[B3LYP] Cs2PtF6 (space group P-3m1): calculated E_g = 5.0 eV
[M11] PbSnMgTe3 (space group #12), ordering with C2 symmetry, 57% of pairs unlike (remark: doubtful: a label or description may not fit the structure that was computed): calculated E_g = 4.8 eV